Computed values

According to DFT (PBE), Li3FeN2 (Ibam) (+1.8% shear strain between [001] and [100]) has a total magnetic moment per atom of 0.16 μB per atom.
At the DFT (PBEsol) level, Sn2Co3Mn3 (P-4m2) (-0.8% biaxial strain in the (001) plane) shows a total magnetic moment per atom of 1.50 μB per atom.
According to PW91, NiAs-type manganese telluride (-4.5% uniaxial strain along [0001]) has a total magnetic moment per atom of 0.00 μB per atom.
According to DFT (PBEsol), MoCo3 (Pm-3m) (on the lattice of TaCo3) has a total magnetic moment per atom of 0.16 μB per atom.
According to SCAN, Fe2Co2PtNi (P4mm) (+3.6% biaxial strain in the (001) plane) has a total magnetic moment per atom of 1.76 μB per atom.
At the PBE+U level, FeAgF4 (Cmmm) shows a total magnetic moment per atom of 0.00 μB per atom.
At the DFT (r2SCAN) level, V2BaNaF11 (I4/m) shows a total magnetic moment per atom of 0.00 μB per atom.
According to DFT (PBE), Ca5Co2Cd (I4/mcm) has a total magnetic moment per atom of 0.25 μB per atom.